Hf3AlN [Cmcm] | PET-OMat-S (machine-learned potential) | Hill shear modulus: 89.39 GPa | aggregate Young's modulus Y (VRH): 222.6 GPa | Poisson's ratio (Hill): 0.245 | speed of sound (longitudinal, polycrystalline): 4.819 km/s | v$_t$ (polycrystal): 2.800 km/s | Θ$_D$ (elastic): 361.2 K [lab value: Hf3AlN (phase not stated): shear modulus = 100 GPa (ceramic), Young's modulus = 246 GPa (ceramic)]
Fe$_2$CdSi [P4/mmm] | r2SCAN-L | density of states N(E) averaged over approximately E$_F$ ± 0.2 eV: 0.879 states/eV per atom | Fermi velocity averaged over the Fermi surface: 2.798 10⁵ m/s | electron spin polarization in an energy window around E$_F$: -55.24 % | maximum atom-resolved spin moment: 1.614 μB
Ru$_5$RhAl$_6$ [Cmmm] | r2SCAN | density of states N(E) averaged over approximately E$_F$ ± 0.4 eV: 0.637 states/eV per atom
LiAgNaTaTe$_4$ [P222] | r2SCAN | volume: 40.2 Å³ per atom
V$_5$Se$_2$ [I4/mmm] | optPBE-vdW | density of states N(E) averaged over approximately E$_F$ ± 0.2 eV: 1.007 states/eV per atom
Ge$_4$SeTe$_3$ [Cm], biaxial ε$_∥$ = -3.6%, (001) plane | HSE12 | calculated lowest direct bandgap: 1.081 eV
Ba$_2$Os$_3$O$_8$ [C2/m] | PET-OMat-S (machine-learned potential) | volume: 15.6 Å³ per atom
Cd$_2$Zn$_4$S$_2$TeSe$_3$ [Cm], uniaxial [001] strain of +2% | PET-OMAD-S+D3(BJ) (machine-learned potential) | energy relative to the unstrained structure: 1.784 meV atom⁻¹ | σ (uniaxial, tension positive): 1.260 GPa
double perovskite cesium sodium scandium chloride | r2SCANh | calculated lowest direct bandgap: 5.283 eV
ZnSbAs [P3m1], biaxial ε$_∥$ = -1.5%, (0001) plane | PBEsol | volume: 20.7 Å³ per atom
CaAl2ZrO6 [R3] | r2SCAN | orientationally averaged effective hole mass (harmonic average): 1.778 mₑ
InTiPt6 [P4/mmm] | PBEsol | density of states N(E) averaged over approximately E$_F$ ± 0.2 eV: 0.535 states/eV per atom